First-principles data

HSE06 on r2SCAN geometries gives an O atom (bonded to 1 In, 1 Ga and 2 Zn at 1.87 to 2.27 Å) in amorphous InGaZnO4 generated with a cooling rate of 3 K/ps (undefected host, quenched structure no. 3) (remark: such values missed their lab check; a learned potential made the glass) a quadrupole coupling C_Q of ¹⁷O of 2.30 MHz.
r2SCAN with semicore states predicts that an O atom (bonded to 2 In, 1 Ga and 1 Zn at 1.83 to 2.22 Å) in amorphous In-Ga-Zn-O (In:Ga:Zn = 10:1:1) (undefected host, quenched structure no. 2) (remark: such values missed their lab check; a learned potential made the glass; the sign means little, as η is near 1) has a quadrupole coupling C_Q of ¹⁷O of -2.05 MHz.